First-principles data

When tetragonal Cu2GaSbSe4 in I-42m is calculated with r2SCAN+rVV10, the formation energy per atom is -0.29 eV per atom.

When trigonal Ba3HfZr2O9 (barium hafnium zirconium oxide) in P-3m1 is calculated with hybrid DFT (HSE06), the formation energy per atom is -3.43 eV per atom.

When hexagonal Sc2Ni2Te (scandium nickel telluride) in P-6m2 is calculated with PET-OMat-S (machine-learned potential), the formation energy per atom is -0.69 eV per atom.

When tetragonal TiNb2Si2 (titanium niobium silicide) in P4/mbm is calculated with PET-OMat-S (machine-learned potential), the formation energy per atom is -0.74 eV per atom.

When NaNO2 (Imm2) is measured, the formation enthalpy is -358.7 kJ/mol (298 K). When ferroelectric NaNO2 is calculated with RPA@r2SCAN, the formation energy per atom is -0.94 eV per atom.

When Mg2CuAlSe4 in I-42m is calculated with DFT (r2SCAN), the formation energy per atom is -1.10 eV per atom.

We ran hybrid DFT (HSE06) on V2Co3Al in P4/mmm and found that its formation energy per atom is -0.37 eV per atom.

We ran PET-OMat-S (machine-learned potential) on tetragonal ScNi2P2 (scandium nickel phosphide) in I4/mmm and found that its formation energy per atom is -0.95 eV per atom.

When rhombohedral AlSe (aluminum selenide) in R3m is calculated with DFT (LDA), the formation energy per atom is -0.72 eV per atom.

We ran DFT (r2SCAN) on tetragonal Ta-W-Pt compound Ta6WPt in I4/mmm and found that its formation energy per atom is -0.22 eV per atom.

We ran PET-OMAD-S (machine-learned potential) on Pb5Se3Te2 in C2/m and found that its formation energy per atom is -0.46 eV per atom.

When Au2HgCl2Br2 in C2 is calculated with PET-OMAD-S+D3(BJ) (machine-learned potential), the formation energy per atom is -0.29 eV per atom.

We ran rev-vdW-DF2 on NbWSe2Te2 in P3m1 and found that its formation energy per atom is -0.41 eV per atom.

We ran OFR2 on hexagonal HfV2B6 (hafnium vanadium boride) in P6/mmm and found that its formation energy per atom is -0.77 eV per atom.

When Pb3Sn2Se2Te3 in R3m is calculated with DFT (r2SCAN), the formation energy per atom is -0.47 eV per atom.

When monoclinic As2STeSe in P2/m is calculated with r2SCAN+rVV10, the formation energy per atom is -0.09 eV per atom.

We ran optB88-vdW on TiNb2Al in P42/mmc (remark: doubtful: it includes the strain energy of another functional's geometry) and found that its formation energy per atom is -0.19 eV per atom.

We ran PET-MAD-S 1.6 (machine-learned potential) on Sc6BiSb2S3 in C2/m and found that its formation energy per atom is -1.52 eV per atom.

When Mg6Tl2N in Fm-3m is calculated with WC, the formation energy per atom is -0.32 eV per atom.

When tetragonal Ga2SiTe in I-42d is calculated with DFT (LDA), the formation energy per atom is -0.11 eV per atom.

When monoclinic SrAuO2 (strontium gold oxide) in C2/m is calculated with DFT (LDA), the formation energy per atom is -1.81 eV per atom.

We ran hybrid DFT (HSE06) on rhombohedral CdPtF6 (cadmium platinum fluoride) in R-3 and found that its formation energy per atom is -1.83 eV per atom.

When Ca2CdTe3 in P-3m1 is calculated with hybrid DFT (HSE06) (remark: doubtful: it includes the strain energy of another functional's geometry), the formation energy per atom is -1.33 eV per atom.

We ran BLYP on tetragonal YRu2Ga2C (yttrium ruthenium gallium carbide) in P4/mmm (remark: doubtful: it includes the strain energy of another functional's geometry) and found that its formation energy per atom is -0.34 eV per atom.

When SrSn4Se2S3 in Immm is calculated with r2SCAN+rVV10+SOC, the formation energy per atom is -0.83 eV per atom.

When Be2Mg2SeTe3 in R3m is calculated with optB86b-vdW, the formation energy per atom is -0.68 eV per atom.

When cubic Sc3CuO (scandium copper oxide) in Pm-3m is calculated with SevenNet-l3i5 (machine-learned potential), the formation energy per atom is -1.40 eV per atom.

When Y4Pt3Pd in P4/mmm is calculated with DFT (LDA), the formation energy per atom is -1.12 eV per atom.

We ran DFT (LDA) on tetragonal CuHg2GaSe4 (copper mercury gallium selenide) in I-4 (remark: doubtful: it includes the strain energy of another functional's geometry) and found that its formation energy per atom is -0.33 eV per atom.

We ran DFT (LDA) on hexagonal Pt-Cu compound PtCu2 in P-62m (remark: doubtful: it includes the strain energy of another functional's geometry) and found that its formation energy per atom is -0.01 eV per atom.

When NiTe2 (P-3m1) is measured, the formation enthalpy is -21 kcal/mol (298 K). When orthorhombic NiTe2 (nickel telluride) in Pnnm is calculated with DFT (PBEsol), the formation energy per atom is -0.21 eV per atom.

When Ca2Au2SeTeF2 in P4mm is calculated with DFT (LDA), the formation energy per atom is -1.93 eV per atom.